SevenNet-0 (machine-learned potential) gives Co₃Cu₃Sn₂ [No. 25] (uniaxially strained by -2.4% along [100]) a volume of 13.4 Å³/atom.
PBEsol predicts that PtNiGe [No. 6] (+1.6% (010) biaxial strain) has a calculated electronic band gap of 0.00 eV.
GFN1-xTB (tight binding) predicts that HfSi₅N₈ [No. 82] has an elastic modulus C33 of 246.5 GPa and an elastic modulus C44 of 80.96 GPa.
r2SCAN gives Fe₂Co₃PtNi₆ [No. 6] a magnetic moment of 1.32 μB/atom.
PBE+U predicts that Mn₆BiO₈ [No. 225] has a formation enthalpy of -1.71 eV per atom.
PBE predicts that CoFe [No. 221] has a magnetic moment of 2.22 μB/atom. In the lab, CoFe (Pm-3m) shows a saturation moment per atom of 2.5 μB (0 K).
GW (G0W0@PBE) predicts that NaCl-type BaSe has a calculated electronic band gap of 3.22 eV. When it is measured, the band gap is 3.42 eV (NaCl type, single crystal, 2 K, indirect, X conduction band to Gamma valence band).
PET-OMat-S (machine-learned potential) predicts that PbZn₄S₅ [No. 139] (remark: without LO-TO splitting) has a maximum zone-center phonon frequency (no LO-TO splitting) of 303 cm-1.
PBE+U gives CsNa2FeO3 [Pmmn] a maximum site-projected spin moment of 4.070 μB.
HSE06@PBE gives YIn₂Ga₉N₁₂ [No. 1] (+3% (010) biaxial strain) a calculated electronic band gap of 1.90 eV.
LAK predicts that a sheet of WMoO4 has an ionisation energy of 6.84 eV.
optB88-vdW gives PtPdSe₄ [No. 14] ((001) in-plane biaxial strain of +1%, no out-of-plane cell relaxation) (remark: doubtful: the gap is so narrow that the bands may be crossed or inverted) a calculated direct gap Eg,dir of 0.627 eV.